Computed values

We ran DFT-r2SCAN on Pd8Ge2S in C2/m and found that its plasma frequency is 3.81 eV, its rms Fermi velocity is 4.95 ×10⁵ m/s, its resistivity times mean free path is 17.9 ×10⁻¹⁶ Ω m², its lowest plasma frequency is 2.96 eV, its highest plasma frequency is 4.45 eV and its resistivity times mean free path along best axis is 15.3 ×10⁻¹⁶ Ω m². When AlGaRhCo in F-43m, no. 216 is calculated with DFT-r2SCAN, the plasma frequency is 4.69 eV, the rms Fermi velocity is 6.55 ×10⁵ m/s and the resistivity times mean free path is 15.5 ×10⁻¹⁶ Ω m². We ran r2SCAN+rVV10 on Sn$_4$RbS$_8$ in C2/m, no. 12 and found that its plasma frequency is 2.22 eV, its rms Fermi velocity is 4.91 ×10⁵ m/s, its resistivity times mean free path is 49.0 ×10⁻¹⁶ Ω m², its lowest plasma frequency is 0.13 eV, its highest plasma frequency is 2.72 eV and its resistivity times mean free path along best axis is 32.7 ×10⁻¹⁶ Ω m². We ran DFT-r2SCAN on Rh$_2$Zr$_3$Sc$_2$ in C2/m, no. 12 and found that its plasma frequency is 2.69 eV, its rms Fermi velocity is 2.35 ×10⁵ m/s, its resistivity times mean free path is 17.5 ×10⁻¹⁶ Ω m², its lowest plasma frequency is 2.18 eV, its highest plasma frequency is 3.02 eV and its resistivity times mean free path along best axis is 14.7 ×10⁻¹⁶ Ω m². When Sc3CoGa5 in Amm2 is calculated with DFT-r2SCAN, the plasma frequency is 1.63 eV, the rms Fermi velocity is 2.92 ×10⁵ m/s, the resistivity times mean free path is 58.0 ×10⁻¹⁶ Ω m², the lowest plasma frequency is 1.35 eV, the highest plasma frequency is 1.96 eV and the resistivity times mean free path along best axis is 43.0 ×10⁻¹⁶ Ω m². We ran DFT-r2SCAN on Al$_3$MgGe$_3$ in R-3, no. 148 and found that its plasma frequency is 3.69 eV, its rms Fermi velocity is 6.53 ×10⁵ m/s, its resistivity times mean free path is 24.9 ×10⁻¹⁶ Ω m², its lowest plasma frequency is 3.53 eV, its highest plasma frequency is 3.77 eV and its resistivity times mean free path along best axis is 23.3 ×10⁻¹⁶ Ω m². We ran DFT-r2SCAN on InPd$_4$Ge in Pnma, no. 62 and found that its plasma frequency is 4.95 eV, its rms Fermi velocity is 6.57 ×10⁵ m/s, its resistivity times mean free path is 14.0 ×10⁻¹⁶ Ω m², its lowest plasma frequency is 4.49 eV, its highest plasma frequency is 5.49 eV and its resistivity times mean free path along best axis is 10.9 ×10⁻¹⁶ Ω m². We ran r2SCAN+rVV10 on AuLa$_2$N in Pnma, no. 62 and found that its plasma frequency is 1.93 eV, its rms Fermi velocity is 2.84 ×10⁵ m/s, its resistivity times mean free path is 40.2 ×10⁻¹⁶ Ω m², its lowest plasma frequency is 1.52 eV, its highest plasma frequency is 2.45 eV and its resistivity times mean free path along best axis is 28.2 ×10⁻¹⁶ Ω m². We ran DFT-r2SCAN on Ga$_{13}$Zn$_3$ in Cm, no. 8 and found that its plasma frequency is 8.28 eV, its rms Fermi velocity is 11.1 ×10⁵ m/s, its resistivity times mean free path is 8.52 ×10⁻¹⁶ Ω m², its lowest plasma frequency is 8.03 eV, its highest plasma frequency is 8.54 eV and its resistivity times mean free path along best axis is 7.94 ×10⁻¹⁶ Ω m². We ran DFT-r2SCAN on Rh$_2$FeMo in I4/mmm, no. 139 and found that its plasma frequency is 5.94 eV, its rms Fermi velocity is 5.38 ×10⁵ m/s, its resistivity times mean free path is 8.04 ×10⁻¹⁶ Ω m², its lowest plasma frequency is 5.79 eV, its highest plasma frequency is 6.02 eV and its resistivity times mean free path along best axis is 7.76 ×10⁻¹⁶ Ω m². We ran DFT-r2SCAN on La5Mg4Cu in P4/mmm and found that its plasma frequency is 3.04 eV, its rms Fermi velocity is 3.46 ×10⁵ m/s, its resistivity times mean free path is 22.0 ×10⁻¹⁶ Ω m², its lowest plasma frequency is 2.89 eV, its highest plasma frequency is 3.32 eV and its resistivity times mean free path along best axis is 20.8 ×10⁻¹⁶ Ω m². When AuCu$_4$Pd$_4$ in I4/mmm, no. 139 is calculated with DFT-r2SCAN, the plasma frequency is 6.41 eV, the rms Fermi velocity is 6.86 ×10⁵ m/s, the resistivity times mean free path is 9.01 ×10⁻¹⁶ Ω m², the lowest plasma frequency is 6.21 eV, the highest plasma frequency is 6.79 eV and the resistivity times mean free path along best axis is 8.03 ×10⁻¹⁶ Ω m². We ran DFT-r2SCAN on Sn$_2$AuNiBa in P4/nmm, no. 129 and found that its plasma frequency is 4.71 eV, its rms Fermi velocity is 6.26 ×10⁵ m/s, its resistivity times mean free path is 14.5 ×10⁻¹⁶ Ω m², its lowest plasma frequency is 4.27 eV, its highest plasma frequency is 4.92 eV and its resistivity times mean free path along best axis is 12.9 ×10⁻¹⁶ Ω m². When PtPd in I4$_1$/amd, no. 141 is calculated with DFT-r2SCAN, the plasma frequency is 6.35 eV, the rms Fermi velocity is 4.42 ×10⁵ m/s, the resistivity times mean free path is 6.57 ×10⁻¹⁶ Ω m², the lowest plasma frequency is 5.85 eV, the highest plasma frequency is 6.58 eV and the resistivity times mean free path along best axis is 6.23 ×10⁻¹⁶ Ω m². We ran DFT-r2SCAN on Ir$_2$Rh$_9$Co in P4/mmm, no. 123 and found that its plasma frequency is 5.53 eV, its rms Fermi velocity is 4.05 ×10⁵ m/s, its resistivity times mean free path is 7.17 ×10⁻¹⁶ Ω m², its lowest plasma frequency is 3.68 eV, its highest plasma frequency is 6.25 eV and its resistivity times mean free path along best axis is 5.80 ×10⁻¹⁶ Ω m². We ran DFT-r2SCAN on CoCePH in P4/nmm, no. 129 and found that its plasma frequency is 2.33 eV, its rms Fermi velocity is 1.82 ×10⁵ m/s, its resistivity times mean free path is 26.7 ×10⁻¹⁶ Ω m², its lowest plasma frequency is 2.29 eV, its highest plasma frequency is 2.41 eV and its resistivity times mean free path along best axis is 24.3 ×10⁻¹⁶ Ω m². We ran DFT-r2SCAN on Ga$_3$Pt$_4$PdSr$_2$ in P-4m2, no. 115 and found that its plasma frequency is 3.25 eV, its rms Fermi velocity is 4.39 ×10⁵ m/s, its resistivity times mean free path is 21.3 ×10⁻¹⁶ Ω m², its lowest plasma frequency is 3.11 eV, its highest plasma frequency is 3.31 eV and its resistivity times mean free path along best axis is 20.4 ×10⁻¹⁶ Ω m². We ran DFT-r2SCAN on Fe$_3$MnW$_2$ in P6$_3$/mmc, no. 194 and found that its plasma frequency is 2.99 eV, its rms Fermi velocity is 2.32 ×10⁵ m/s, its resistivity times mean free path is 13.9 ×10⁻¹⁶ Ω m², its lowest plasma frequency is 2.76 eV, its highest plasma frequency is 3.10 eV and its resistivity times mean free path along best axis is 13.7 ×10⁻¹⁶ Ω m². When PtMgScLi in F-43m, no. 216 is calculated with DFT-r2SCAN, the plasma frequency is 3.89 eV, the rms Fermi velocity is 3.20 ×10⁵ m/s and the resistivity times mean free path is 12.1 ×10⁻¹⁶ Ω m². When Ga$_3$Co$_3$V$_2$ in Immm, no. 71 is calculated with DFT-r2SCAN, the plasma frequency is 3.03 eV, the rms Fermi velocity is 3.37 ×10⁵ m/s, the resistivity times mean free path is 19.5 ×10⁻¹⁶ Ω m², the lowest plasma frequency is 1.00 eV, the highest plasma frequency is 4.07 eV and the resistivity times mean free path along best axis is 10.9 ×10⁻¹⁶ Ω m². When IrTi$_4$S$_8$ in C2/m, no. 12 is calculated with DFT-r2SCAN, the plasma frequency is 2.18 eV, the rms Fermi velocity is 2.55 ×10⁵ m/s, the resistivity times mean free path is 28.2 ×10⁻¹⁶ Ω m², the lowest plasma frequency is 1.81 eV, the highest plasma frequency is 2.53 eV and the resistivity times mean free path along best axis is 21.5 ×10⁻¹⁶ Ω m². When Sc$_6$As$_2$PSe$_3$ in C2/m, no. 12 is calculated with DFT-r2SCAN, the plasma frequency is 3.71 eV, the rms Fermi velocity is 5.15 ×10⁵ m/s, the resistivity times mean free path is 19.4 ×10⁻¹⁶ Ω m², the lowest plasma frequency is 3.09 eV, the highest plasma frequency is 4.03 eV and the resistivity times mean free path along best axis is 17.0 ×10⁻¹⁶ Ω m². When Au$_5$Ag in Cm, no. 8 is calculated with DFT-r2SCAN, the plasma frequency is 8.16 eV, the rms Fermi velocity is 12.7 ×10⁵ m/s, the resistivity times mean free path is 9.73 ×10⁻¹⁶ Ω m², the lowest plasma frequency is 7.73 eV, the highest plasma frequency is 8.82 eV and the resistivity times mean free path along best axis is 8.15 ×10⁻¹⁶ Ω m². We ran DFT-r2SCAN on InMg$_2$Sr$_5$ in Pbam, no. 55 and found that its plasma frequency is 2.20 eV, its rms Fermi velocity is 3.16 ×10⁵ m/s, its resistivity times mean free path is 34.2 ×10⁻¹⁶ Ω m², its lowest plasma frequency is 2.01 eV, its highest plasma frequency is 2.49 eV and its resistivity times mean free path along best axis is 27.8 ×10⁻¹⁶ Ω m². When PtMnTi$_2$ in P4/mmm, no. 123 is calculated with DFT-r2SCAN, the plasma frequency is 5.28 eV, the rms Fermi velocity is 4.43 ×10⁵ m/s, the resistivity times mean free path is 8.70 ×10⁻¹⁶ Ω m², the lowest plasma frequency is 4.93 eV, the highest plasma frequency is 5.91 eV and the resistivity times mean free path along best axis is 7.12 ×10⁻¹⁶ Ω m². We ran DFT-r2SCAN on BiZr$_7$ in Fm-3m, no. 225 and found that its plasma frequency is 4.45 eV, its rms Fermi velocity is 3.59 ×10⁵ m/s and its resistivity times mean free path is 9.99 ×10⁻¹⁶ Ω m². We ran DFT-r2SCAN on In$_3$La in I4/mmm, no. 139 and found that its plasma frequency is 4.16 eV, its rms Fermi velocity is 5.40 ×10⁵ m/s, its resistivity times mean free path is 16.6 ×10⁻¹⁶ Ω m², its lowest plasma frequency is 4.03 eV, its highest plasma frequency is 4.22 eV and its resistivity times mean free path along best axis is 16.5 ×10⁻¹⁶ Ω m². We ran r2SCAN+rVV10 on PaK$_8$O$_6$ in R-3, no. 148 and found that its plasma frequency is 1.46 eV, its rms Fermi velocity is 4.33 ×10⁵ m/s, its resistivity times mean free path is 99.5 ×10⁻¹⁶ Ω m², its lowest plasma frequency is 0.07 eV, its highest plasma frequency is 1.79 eV and its resistivity times mean free path along best axis is 66.4 ×10⁻¹⁶ Ω m². We ran DFT-r2SCAN on AlNbZr$_2$ in Cmcm, no. 63 and found that its plasma frequency is 2.94 eV, its rms Fermi velocity is 2.97 ×10⁵ m/s, its resistivity times mean free path is 18.1 ×10⁻¹⁶ Ω m², its lowest plasma frequency is 2.74 eV, its highest plasma frequency is 3.23 eV and its resistivity times mean free path along best axis is 15.6 ×10⁻¹⁶ Ω m². We ran DFT-r2SCAN on Pd$_3$Ti in P6$_3$/mmc, no. 194 and found that its plasma frequency is 2.81 eV, its rms Fermi velocity is 2.84 ×10⁵ m/s, its resistivity times mean free path is 24.7 ×10⁻¹⁶ Ω m², its lowest plasma frequency is 2.69 eV, its highest plasma frequency is 3.04 eV and its resistivity times mean free path along best axis is 15.7 ×10⁻¹⁶ Ω m². We ran DFT-r2SCAN on Al$_5$Pt$_3$La in Pnma, no. 62 and found that its plasma frequency is 4.09 eV, its rms Fermi velocity is 5.66 ×10⁵ m/s, its resistivity times mean free path is 17.7 ×10⁻¹⁶ Ω m², its lowest plasma frequency is 2.79 eV, its highest plasma frequency is 5.89 eV and its resistivity times mean free path along best axis is 9.23 ×10⁻¹⁶ Ω m². When Nb2Pd6Pt in C2/m is calculated with DFT-r2SCAN, the plasma frequency is 3.16 eV, the rms Fermi velocity is 3.32 ×10⁵ m/s, the resistivity times mean free path is 18.3 ×10⁻¹⁶ Ω m², the lowest plasma frequency is 2.75 eV, the highest plasma frequency is 3.37 eV and the resistivity times mean free path along best axis is 15.6 ×10⁻¹⁶ Ω m².